Simulation summary

Task: estimate the r2SCAN meta-GGA result for VPd4Au [Pmmm].
Answer: energy of formation -0.21 eV per atom

Q: What does r²SCAN+rVV10 give for hexagonal Sr(SeH)I [P63mc]?
A: The mean Bader basin volume (Sr) is 21.1 Å³, the mean Bader basin volume (H) is 7.6 Å³, the mean Bader basin volume (Se) is 39.3 Å³ and the mean Bader basin volume (I) is 55.0 Å³.

Q: What does r2SCAN meta-GGA give for SrAu5Ge2 [Immm]?
A: The states at the Fermi level per eV per atom of its element (Sr 4d) is 0.29, the states at the Fermi level per eV per atom of its element (Au 5d) is 0.085, the states at the Fermi level per eV per atom of its element (Ge 4s) is 0.062 and the states at the Fermi level per eV per atom of its element (Ge 4p) is 0.41.

Q: What does r2SCAN meta-GGA give for Sc6IrSe2 [P-62m]?
A: The mean Bader basin volume (Sc) is 13.7 Å³, the mean Bader basin volume (Ir) is 38.5 Å³ and the mean Bader basin volume (Se) is 30.1 Å³.

Q: What does r2SCAN meta-GGA give for tetragonal Mn6Sn2CN [P4/mmm]?
A: The unscreened plasma energy of free electrons is 3.39 eV, the least unscreened plasma energy over polarisations is 3.26 eV, the lowest plasmon is 15.55 eV, the plasmonic quality −ε1/ε2 at 633 nm is 0.04, the sunlight absorbed by an opaque piece is 46 % and the daylight through a 10 nm film is 30 %.

Q: What does r2SCAN meta-GGA give for tetragonal ScZr2ZnN [P4/mmm]?
A: The electrons per atom (filled shells, N 2p) is 4.1 and the band centre from the Fermi level (filled shells, N 2p) is -4.99 eV.

Task: estimate the r2SCAN meta-GGA result for Ni4Zn3Si [P4/mmm].
Answer: mean Bader charge (Ni) -0.33 e, mean Bader charge (Zn) 0.24 e and mean Bader charge (Si) 0.61 e

Task: estimate the r2SCAN meta-GGA result for cubic Y3GaO [Pm-3m] (remark: metallic, and in good metals electrons carry most of the heat).
Answer: electronic thermal conductivity by Wiedemann Franz at 300 K (PBEsol) 30 W/(m K), bulk over shear modulus 1.72, longitudinal sound speed 5.33 km/s, transverse sound speed 3.05 km/s, mean sound speed 3.39 km/s, Debye temperature 368 K and minimum lattice thermal conductivity 0.85 W/(m K)

Q: What does r2SCAN meta-GGA give for orthorhombic Nb2VRu3 [Pmma]?
A: The reflectance (450 nm) is 62 %, the reflectance (550 nm) is 62 %, the reflectance (633 nm) is 61 % and the reflectance (650 nm) is 62 %.

Q: What does r2SCAN meta-GGA give for ReAl6 [Cmcm]?
A: The field gradient Vzz (Re) is -3.53 ×10²¹ V/m², the field gradient's asymmetry (Re) is 0.29, the quadrupole coupling size (Re) is 166 MHz and the highest NQR line (Re) is 48.9 MHz.

Q: What does r2SCAN meta-GGA give for monoclinic La4CNCl2 [P2/m]?
A: The resistivity times mean free path along worst axis is 197 ×10⁻¹⁶ Ω m².

Task: estimate the r2SCAN meta-GGA result for orthorhombic Ta4Nb3Au [Pmmm].
Answer: resistivity times mean free path along worst axis 12.9 ×10⁻¹⁶ Ω m²